{"formula": "NbSiC", "sg": "P4/nmm", "xc": "PBEsol", "formation energy [eV/atom]": -0.2}
{"formula": "Hf2Li", "sg": "#139", "xc": "PBEsol", "formation energy [eV/atom]": 0.2}